According to r2SCAN+rVV10, CHF<sub>3</sub> on an otherwise clean Ni(111) surface (associative (non-dissociative) adsorption at 1.20 nm⁻²) has a nearest nonbonded approach of adsorbate F to surface Ni of 2.96 Å, a largest Δr(C–F) upon adsorption of -0.006 Å and a largest Δr(C–H) upon adsorption of 0.003 Å.